Simulation summary

formula	space group	system	functional	remark	result
otherwise H-terminated Si(110)	-	band of the Si-H stretch of SiH bonded to Si (one mode per cell) at the reacting site after the step SiH3* → SiH* + H2(g) (at two bonded surface atoms (Si-SiH3 and Si-H)), 1.3 nm² cell	rev-vdW-DF2	the product may have lower forms	harmonic normal-mode frequency 1939 cm-1
substitutional As at the Ni site 0.2 Å below the Al/Ni-terminated NiAl(110) surface	-	As relaxes off the site	rev-vdW-DF2	this method missed its lab check on pure metals	reaction energy for substituting As for Ni, consuming AsH₃(g) and releasing 3/2 H₂(g) and ferromagnetic Ni(s) -0.59 eV; solute segregation energy (zero at the corresponding site 4.2 Å deep, negative where this site is more stable) -2.46 eV
Sm-type lithium	-	-	RPBE	not checked against measurements	(ħω_p,a)² 41.1 eV²; c-axis Drude plasma energy squared 43.2 eV²
2H-aluminum nitride	-	boron atom occupying a nitrogen lattice site (B_N)	DD-RSH-CAM	-	E(2-/-) - E_VBM 4.24 eV; E_CBM - E(2-/-) 2.16 eV
Si-Si bond scission by OH⁻(aq) across the SiF-Si dimer of the H-passivated Si9 cage cut from Si(100) to model silicon	-	3 further explicit waters, etchant at 1 mol/L, associative path	B3LYP-D4/C-PCM	this method missed its lab check	free energy difference at 25 °C between the two points that fix the ωB97M-V barrier (upper minus lower) 44.9 kJ mol⁻¹
alpha-Al2O3	R-3c	Sn on Al's site, charge 0, spin 1/2, about C3 symmetry, nucleus: O with 4 Al at 1.82 to 2.00 Å, 4.21 Å from the atom with the most spin, mean of 3 alike	r2SCAN on HSE06 geometries	this charge is never the stable one; the sign means little, as η is near 1	¹⁷O quadrupolar coupling constant C_Q -2.08 MHz
F⁻-promoted hydrolytic cleavage of the Si–N bond of Si(NH₂)₂(OH)-NHSiH₃ (a cluster representing silicon nitride) in water	-	3 further explicit waters, etchant at 1 mol/L, associative path	LC-ωPBE-D3(BJ)/SMD//B3LYP-D4	this method missed its lab check; the change with temperature is unreliable; ωB97M-V's Si-N barriers are far below those from measured etch rates	log10 of the per-bond transition state theory rate in s⁻¹ at 80 °C in 1 M etchant -0.3
gaseous Cu(N2)⁺	-	singlet, cation of: (dinitrogen)copper	ωB97X-D3(BJ)	-	Hirshfeld charge q(Cu) 0.81 e; Hirshfeld charge on the dinitrogen ligand 0.19 e
an extra K atom in amorphous SrTiO3	-	charge +1, mean over cells	r2SCAN	a learned potential made the glass	K Bader charge, transition-state configuration of migration 0.81 e; total spin magnetic moment at the top of the migration barrier 0 Bohr magnetons; distance between K and the closest neighboring atom in the activated state of migration 2.33 angstrom; transition-state strain energy of the glass matrix for migration 1.75 eV
1T-PtS₂ monolayer, free-standing, with one top-side S point vacancy and one Mo atom	-	-	HSE06+rVV10 on r2SCAN+rVV10 geometries	not checked against measurements; a trap on the path costs more to leave; from below, a trap on the path costs more to leave; assumes that the spin changes freely; leaving the opening costs more	activation energy for passing through the sheet from above, starting from the landing site 2.22 eV; out-of-plane diffusion barrier across the sheet from the bottom side, from the landing site 1.69 eV
missing O atom with Cl added, near the boundary of amorphous HfO₂ on amorphous In₃GaZn₂O₈	-	0.1 Å into the amorphous HfO2 from interface 1	HISS	one site in one model; shallow levels aren't counted	stable charge state q for any E_F in the a-In₃GaZn₂O₈ gap 1 e
rutile titanium dioxide	P4₂/mnm, No. 136	silver atom occupying a titanium lattice site (Ag_Ti), net spin 0 μB at charge -1 and 1 μB at charge -2, in a metastable form at charge -2	r2SCAN	the spin is unsure; depends on the cell's size; this method missed its lab check	E(2-/-) - E_VBM 0.68 eV; E_CBM - E(2-/-) 1.54 eV